- monoclinic YNbO₄ (yttrium orthoniobate) (space group P2₁), (100) facet, 5.1 Å thick film: PBE ionization potential (IP) 6.55 eV
- stishovite (silicon(IV) oxide), (001) facet, 9.4 Å thick film: LDA ionization potential (IP) 6.98 eV [experimental value: SiO2 (amorphous): ionisation energy = 9.4 eV]
- 1T-HfSe2 (space group P-3m1), sheet, 4 layers: r2SCAN+rVV10 ionization potential (IP) 5.78 eV
- monoclinic BiNbS₂Se₂ (space group Pm), ultrathin sheet, 1 layer thick: LDA ionization potential (IP) 5.75 eV
- trigonal InAl₂N₂P (space group P3m1), (112̄0) facet, 3.5 Å thick film: PBEsol ionization potential (IP) 5.78 eV
- monoclinic W₂MoS₃Se₃ (space group Cm), ultrathin sheet, 2 monolayers: PBE+D3(BJ) (remark: doubtful) ionization potential (IP) 5.26 eV
- orthorhombic InAl₂P₂As (space group Imm2), (100) facet, 8.0 Å thick film: PBE ionization potential (IP) 5.55 eV
- LiI (lithium iodide), (110)-oriented film, approx. thickness 10 Å, Ag instead of the outermost Li: r2SCAN+D3(BJ) ionization potential (IP) 6.08 eV
- chalcopyrite BeSiAs₂ (space group I4̄2d), (110) facet, 11.3 Å thick film: HSE06@PBE ionization potential (IP) 5.54 eV
- scheelite-type lead(II) tungstate (space group I4₁/a), (001) facet, 6.0 Å thick film: PBE ionization potential (IP) 7.20 eV
- rhombohedral Sr₂F₃Cl (space group R3m), (112̄0) facet, 6.3 Å thick film: PBEsol+D3(BJ) ionization potential (IP) 5.81 eV
- monoclinic GaAlN₂ (space group Cm), (010) facet, 6.3 Å thick film: HSE06@PBE ionization potential (IP) 6.77 eV